Calculated properties

formula	space group	theory	result
Au2MgGeTe4	I-42m	r²SCAN	ρ_calc 6.62 g/cm^3; cohesive energy per atom 2.94 eV atom⁻¹; N(EF) 0.015 per eV per atom
CoAsTe	P213	r²SCAN	ρ_calc 8.08 g/cm^3; formation energy with respect to competing phases 33 meV atom⁻¹; cohesive energy per atom 3.48 eV atom⁻¹
Cs2SiTe3	C2/m	r2SCAN+rVV10	ρ_calc 4.30 g/cm^3; formation energy with respect to competing phases -5 meV atom⁻¹; cohesive energy per atom 3.16 eV atom⁻¹
MnF4	I41md	r2SCAN+U	ρ_calc 3.81 g/cm^3; formation energy with respect to competing phases -103 meV atom⁻¹
Cu2SeS	P-4m2	r²SCAN	ρ_calc 5.31 g/cm^3; formation energy with respect to competing phases 15 meV atom⁻¹; cohesive energy per atom 3.55 eV atom⁻¹; N(EF) 0.82 per eV per atom
UKS3	Cmcm	r²SCAN	ρ_calc 4.62 g/cm^3; formation energy with respect to competing phases -14 meV atom⁻¹; cohesive energy per atom 4.68 eV atom⁻¹
MnFeSi4	Cmce	r²SCAN	ρ_calc 4.92 g/cm^3; formation energy with respect to competing phases 3 meV atom⁻¹; cohesive energy per atom 4.69 eV atom⁻¹
NiSiSe	Pca21	r2SCAN+rVV10	ρ_calc 6.02 g/cm^3; formation energy with respect to competing phases 174 meV atom⁻¹; cohesive energy per atom 4.49 eV atom⁻¹
MnV3Cl8	P-3m1	r2SCAN+U+rVV10	ρ_calc 3.11 g/cm^3; formation energy with respect to competing phases 2 meV atom⁻¹
LuCo2Si2	P4/nmm	r²SCAN	ρ_calc 8.35 g/cm^3; formation energy with respect to competing phases 80 meV atom⁻¹; cohesive energy per atom 5.30 eV atom⁻¹; N(EF) 0.69 per eV per atom
Na4Li8Sn3Sb	Pm-3m	r²SCAN	ρ_calc 3.20 g/cm^3; formation energy with respect to competing phases 29 meV atom⁻¹; cohesive energy per atom 2.25 eV atom⁻¹; N(EF) 0.34 per eV per atom
Mg4Pd3CuGeSb3	R3m	r2SCAN+rVV10	ρ_calc 6.45 g/cm^3; formation energy with respect to competing phases 22 meV atom⁻¹; cohesive energy per atom 3.62 eV atom⁻¹; N(EF) 0.38 per eV per atom